First-principles data

At the PBEsol level, a random distribution of Si on the Y sublattice of YSi (Cmcm) (12% of Y sites, equivalent to 6.2 per 100 total lattice sites) (remark: many defects may have changed form on relaxing) shows a typical distance from Y to the nearest Y of 3.50 Å, a typical distance from Y to the nearest Si of 2.89 Å and a typical distance from Si to the nearest Si of 2.44 Å.